First-principles data

KTl2UBr6 (No. 146) by r2SCAN+U → U–Br nearest-neighbor distance 2.92 Å, K–Br nearest-neighbor distance 3.22 Å, Tl–Br nearest-neighbor distance 3.32 Å
CaLa2CrO6 (No. 2) by r2SCAN+U → largest sphere-integrated spin magnetic moment 1.67 μB
AgIrS2 (No. 194), 193Ir Mössbauer parameters by r²SCAN → Ir Mössbauer isomer shift with respect to iridium metal -0.47 mm/s
YHf5 (No. 189) by r²SCAN → ρλ figure of merit along the worst transport axis 22.3 ×10⁻¹⁶ Ω m²
Hf3Te4 (No. 176) by r2SCAN+rVV10 → imaginary part of the interband dielectric function at 0.5 eV 34, imaginary part of the interband dielectric function at 0.75 eV 32, imaginary part of the interband dielectric function at 1 eV 35, imaginary part of the interband dielectric function at 1.25 eV 14, imaginary part of the interband dielectric function at 1.5 eV 8.1, imaginary part of the interband dielectric function at 2 eV 6.8
C9H12BIO5 (No. 2) by r2SCAN+rVV10 → distance to the convex hull 272 meV atom⁻¹, cohesive energy (E_coh) 4.69 eV/atom, mass per unit volume 2.04 g cm⁻³, formation enthalpy with spin-orbit coupling -0.427 eV/atom
BaSrAu2P2 (P-3m1) by r²SCAN → mean atoms-in-molecules (AIM) basin volume for Ba 25.7 Å^3, mean atoms-in-molecules (AIM) basin volume for Sr 18.3 Å^3, mean atoms-in-molecules (AIM) basin volume for Au 26.3 Å^3, mean atoms-in-molecules (AIM) basin volume for P 25.0 Å^3
Na2LiGdI6 (C2) by r2SCAN+rVV10 → mean atoms-in-molecules (AIM) basin volume for Na 9.9 Å^3, mean atoms-in-molecules (AIM) basin volume for Li 4.3 Å^3, mean atoms-in-molecules (AIM) basin volume for Gd 18.2 Å^3, mean atoms-in-molecules (AIM) basin volume for I 52.8 Å^3